DFT results

When Rb2Te3 (Pnma) is calculated with r²SCAN+rVV10, the density is 4.58 g/cm³, the energy above competing phases is -22 meV/atom and the cohesive energy is 2.69 eV/atom.

When Li2NiIn (F-43m) is calculated with r²SCAN+rVV10, the density is 5.37 g/cm³, the energy above competing phases is 76 meV/atom, the cohesive energy is 2.88 eV/atom and the states at Fermi level is 0.45 per eV per atom.

When YNiCuSi2 (I-4m2) is calculated with r²SCAN, the density is 5.85 g/cm³, the energy above competing phases is 5 meV/atom and the states at Fermi level is 0.36 per eV per atom.

When La4Ga2Sn5 (P2/m) is calculated with r²SCAN+rVV10, the density is 6.87 g/cm³, the energy above competing phases is 9 meV/atom, the cohesive energy is 4.48 eV/atom and the states at Fermi level is 0.29 per eV per atom.

When Ba2YMoO6 (Fm-3m) is calculated with r²SCAN, the density is 6.23 g/cm³, the energy above competing phases is -19 meV/atom, the cohesive energy is 6.16 eV/atom and the states at Fermi level is 0.29 per eV per atom.

We ran r²SCAN on YBiO4 (P2/c) and found that its density is 7.61 g/cm³, its energy above competing phases is -7 meV/atom and its cohesive energy is 5.14 eV/atom.

When Sc3RhZn2 (P-3m1) is calculated with r²SCAN, the density is 5.74 g/cm³, the energy above competing phases is 7 meV/atom and the states at Fermi level is 0.44 per eV per atom.

When Zr5Sn3B (P63/mcm) is calculated with r²SCAN, the density is 7.40 g/cm³, the energy above competing phases is -33 meV/atom, the cohesive energy is 5.65 eV/atom and the states at Fermi level is 0.54 per eV per atom.

We ran r²SCAN on Mg2CdS3 (Fdd2) and found that its density is 3.03 g/cm³, its energy above competing phases is 21 meV/atom and its cohesive energy is 3.59 eV/atom.

When ScZr (P-6m2) is calculated with r²SCAN, the density is 4.72 g/cm³, the energy above competing phases is 37 meV/atom, the cohesive energy is 4.83 eV/atom and the states at Fermi level is 1.26 per eV per atom.

When theta-Ni2Si is calculated with r²SCAN, the density is 7.57 g/cm³, the energy above competing phases is 50 meV/atom, the cohesive energy is 5.12 eV/atom and the states at Fermi level is 0.56 per eV per atom. When it is measured, the density is 7.91 g/cm³ (θ, hexagonal, high-temperature).

We ran PBEsol on Cr3SiB4 (Pmmm) and found that its density is 5.77 g/cm³, its energy above competing phases is 34 meV/atom and its states at Fermi level is 0.44 per eV per atom.

We ran r²SCAN on Ca2Cu3 (Cmce) and found that its density is 4.54 g/cm³, its energy above competing phases is 10 meV/atom, its cohesive energy is 3.27 eV/atom and its states at Fermi level is 0.479 per eV per atom.

When K3SbS4 (Cmc21) is calculated with r²SCAN, the density is 2.59 g/cm³, the energy above competing phases is -42 meV/atom and the cohesive energy is 3.19 eV/atom.

When Tl4GeS4 (Cc) is calculated with r²SCAN+rVV10, the density is 6.86 g/cm³, the energy above competing phases is -27 meV/atom and the cohesive energy is 3.34 eV/atom. Measurements on Tl4GeS4 (monoclinic) find a density of 6.83 g/cm³ (X-ray density).

When Sr4Pd5Zn3 (Pm) is calculated with r²SCAN, the density is 6.72 g/cm³, the energy above competing phases is 52 meV/atom, the cohesive energy is 3.24 eV/atom and the states at Fermi level is 0.37 per eV per atom.

We ran r²SCAN on quaternary Heusler MnCoNiSn (F-43m) and found that its density is 8.79 g/cm³, its energy above competing phases is -14 meV/atom, its cohesive energy is 4.18 eV/atom and its states at Fermi level is 0.22 per eV per atom.

We ran r²SCAN+rVV10 on chalcopyrite MgGeAs2 and found that its density is 4.20 g/cm³, its energy above competing phases is 13 meV/atom and its cohesive energy is 3.35 eV/atom.

When Tl2CuAsO4 (P21) is calculated with r²SCAN, the density is 7.34 g/cm³, the energy above competing phases is 34 meV/atom and the cohesive energy is 3.85 eV/atom.

We ran rev-vdW-DF2 on Cs2CuO2 (I4/mmm) and found that its density is 4.68 g/cm³, its energy above competing phases is 16 meV/atom and its states at Fermi level is 0.75 per eV per atom.

We ran r²SCAN+rVV10 on RhHgTl3 (Pm-3m) and found that its density is 10.69 g/cm³, its energy above competing phases is 29 meV/atom, its cohesive energy is 2.73 eV/atom and its states at Fermi level is 0.37 per eV per atom.

When Th2Co6B (Fm-3m) is calculated with r²SCAN, the density is 11.29 g/cm³, the energy above competing phases is 119 meV/atom, the cohesive energy is 5.24 eV/atom and the states at Fermi level is 0.35 per eV per atom.

We ran r²SCAN on HfNi4Pd (F-43m) and found that its density is 11.43 g/cm³, its energy above competing phases is -14 meV/atom, its cohesive energy is 5.28 eV/atom and its states at Fermi level is 0.79 per eV per atom.

When BaAgIn4 (Cmcm) is calculated with r²SCAN, the density is 7.16 g/cm³, the energy above competing phases is 56 meV/atom, the cohesive energy is 2.79 eV/atom and the states at Fermi level is 0.32 per eV per atom.

We ran r²SCAN on YIn(PO4)2 (I-4m2) and found that its density is 4.73 g/cm³, its energy above competing phases is 28 meV/atom and its cohesive energy is 5.75 eV/atom.

When ordered Hf0.5Ti0.5Ge2 (Amm2) is calculated with r²SCAN, the density is 8.44 g/cm³, the energy above competing phases is 52 meV/atom, the cohesive energy is 4.86 eV/atom and the states at Fermi level is 0.27 per eV per atom.

We ran r²SCAN on La2N2S (C2/c) and found that its density is 5.86 g/cm³, its energy above competing phases is -45 meV/atom and its cohesive energy is 5.87 eV/atom.

When CuNiF6 (R-3) is calculated with r²SCAN, the density is 4.52 g/cm³, the energy above competing phases is 19 meV/atom and the cohesive energy is 3.52 eV/atom.

We ran r²SCAN+U on Mg2W3O8 (P63mc) and found that its density is 8.40 g/cm³ and its energy above competing phases is 81 meV/atom.

When RaF2 (Fm-3m) is calculated with r²SCAN, the density is 6.72 g/cm³, the energy above competing phases is -824 meV/atom and the cohesive energy is 5.15 eV/atom. Experiment gives it a density of 6.7 g/cm³ (cubic, 298 K).

We ran r²SCAN on ScMnGe (P-62m) and found that its density is 5.53 g/cm³, its energy above competing phases is -49 meV/atom, its cohesive energy is 4.39 eV/atom and its states at Fermi level is 0.62 per eV per atom.

When CaPdP2O7 (Imma) is calculated with r²SCAN, the density is 3.85 g/cm³, the energy above competing phases is -13 meV/atom and the cohesive energy is 5.33 eV/atom.